Calculations on ZnGa2Se4 (space group P-42m) with DFT-r2SCAN yield a mean Zn on-site force constant of 98 N/m, a mean Ga on-site force constant of 152 N/m and a mean Se on-site force constant of 132 N/m.

With r2SCAN+rVV10 and r2SCAN, we obtain for Ag(C8H6ON4S)(PF6) (space group Cm, no. 8) a wavenumber ν̃ of the most intense IR line of 795 cm-1, an integrated IR intensity (strongest peak) of 733 km/mol, a combined IR intensity of all vibrational modes of 4107 km/mol and a highest infrared-active longitudinal optical mode frequency of 3244 cm-1.

Calculations on thallium antimony telluride (space group R-3m, no. 166) with DFT-HSE06 yield a high-frequency relative permittivity of 28.0, a refractive index of 5.29, an optical anisotropy Δn of 0.313, a reflectivity below the band gap of 0.465 and a high-frequency polarizability α∞ of 28.6 Å³ per formula unit.

With DFT-r2SCAN, we obtain for SrRhP2O8 (space group C2/m, no. 12) (remark: has imaginary modes; without LO-TO splitting) a highest optical phonon frequency at Γ of 1167 cm-1.

Calculations on hole-type charge carriers in In2CaF8 (space group C2/m, no. 12) with r2SCAN+SOC (remark: The holes are so heavy that they may hop rather than move in bands, which the calculation assumes) yield a 300 K Seebeck coefficient when doped to 1e+18 carriers per cubic centimeter of 829 μV K⁻¹, a 300 K Seebeck coefficient when doped to 1e+19 carriers per cubic centimeter of 630 μV K⁻¹, a 300 K Seebeck coefficient when doped to 1e+20 carriers per cubic centimeter of 432 μV K⁻¹ and a 300 K Seebeck coefficient when doped to 1e+21 carriers per cubic centimeter of 234 μV K⁻¹.

Calculations on electrons in Ca5P8 (space group C2/m) with r2SCAN+SOC yield a 300 K Seebeck coefficient when doped to 1e+18 carriers per cubic centimeter of -535 μV K⁻¹, a 300 K Seebeck coefficient when doped to 1e+19 carriers per cubic centimeter of -340 μV K⁻¹, a 300 K Seebeck coefficient when doped to 1e+20 carriers per cubic centimeter of -164 μV K⁻¹ and a 300 K Seebeck coefficient when doped to 1e+21 carriers per cubic centimeter of -38 μV K⁻¹.

Calculations on RhYSi (space group Pnma, no. 62) with DFT-r2SCAN yield an rms Fermi velocity of 0.39 ×10⁶ m/s, a logarithmic average phonon frequency ω_log of 17 meV, a λ-weighted rms phonon frequency √⟨ω²⟩ of 21 meV, a product λ⟨ω²⟩ of electron-phonon coupling strength and mean-square phonon energy of 180 meV², a phonon energy at 50% of the integrated e-ph coupling strength λ of 16 meV and a highest phonon energy ħω_max of 44 meV.

Calculations on ordered YAgSe0.5S1.5 (space group Cm, no. 8) with DFT-r2SCAN yield a phonon contribution to the Helmholtz free energy (T = 50 K) of 28 meV per atom, a phonon contribution to the Helmholtz free energy (T = 100 K) of 22 meV per atom, a phonon contribution to the Helmholtz free energy (T = 200 K) of 0.0 meV per atom, a phonon contribution to the Helmholtz free energy (T = 298 K) of -34 meV per atom, a phonon contribution to the Helmholtz free energy (T = 600 K) of -180 meV per atom and a phonon contribution to the Helmholtz free energy (T = 1000 K) of -433 meV per atom.

Calculations on BiNdSr2O6 (space group P21/c, no. 14) with DFT-r2SCAN yield a heat of formation of -2.58 eV atom⁻¹.

Calculations on Fe3TeO8 (space group P2) with r2SCAN+U yield an average phonon frequency ⟨ω⟩ of 383 cm-1, a Debye temp. (from avg. phonon frequency) of 735 K, a maximum phonon gap width Δω_max of 0 cm-1, a ZPE of 71.2 meV per atom and a cv at 298 K of 0.527 J g⁻¹ K⁻¹.

Calculations on PdAgF3 (space group P21/m, no. 11) with DFT-r2SCAN yield an Ag-projected mean phonon frequency of 90 cm-1, a Pd-projected mean phonon frequency of 191 cm-1 and a F-projected mean phonon frequency of 290 cm-1.

Calculations on SrBa2SeO6 (space group Fm-3m, no. 225) with DFT-r2SCAN yield a cell volume per atom of 14.7 A^3/atom.

Calculations on gallium monoxide (space group Immm, no. 71) with DFT-r2SCAN yield a computed Eg (direct) of 2.41 eV.

With DFT-r2SCAN, we obtain for Be2CdSe3 (space group Fdd2, no. 43) (at a temperature of 300 K) a frequency at which the normalised accumulated lattice thermal conductivity for 100 nm crystallites reaches 50% of 47 cm-1 and a frequency at which the normalised accumulated lattice thermal conductivity for 100 nm crystallites reaches 90% of 156 cm-1.

Calculations on In4CdAs4S (space group R3m, no. 160) (at a temperature of 300 K) with r2SCAN+rVV10 yield a phonon thermal conductivity in the a direction inside one 100 nm grain of 6.1 W/m·K, a κL along b in a single 100 nm grain of 6.1 W/m·K and a κL along c in a single 100 nm grain of 3.8 W/m·K.

Calculations on MnKSb (space group P4/nmm, no. 129) with r2SCAN+rVV10 yield a 298 K rms displacement ⟨u_c²⟩^(1/2) of potassium atoms of 0.140 Å, a root mean square atomic displacement (K, ⊥ c, 298 K) of 0.133 Å, a 298 K rms displacement ⟨u_c²⟩^(1/2) of manganese atoms of 0.117 Å, a root mean square atomic displacement (Mn, ⊥ c, 298 K) of 0.111 Å, a 298 K rms displacement ⟨u_c²⟩^(1/2) of antimony atoms of 0.116 Å and a root mean square atomic displacement (Sb, ⊥ c, 298 K) of 0.102 Å.